DFT results

formula; system; method; remark; quadrupole coupling C_Q of ¹⁷O [MHz]
In-Ga-Zn oxide (amorphous, 2:1:1 metal atomic ratio); "O atom (bonded to 2 In, 1 Ga and 1 Zn; 2.92 Å from the defect) at interstitial H (charge -1; as H on metal; nearest metals Ga at 1.8 Å, In at 2.0 Å, Zn at 2.5 Å, In at 3.1 Å and Ga at 3.2 Å)"; LAK on r2SCAN geometries; "such values missed their lab check; a learned potential made the glass; usually not the lowest form at this charge"; 3.03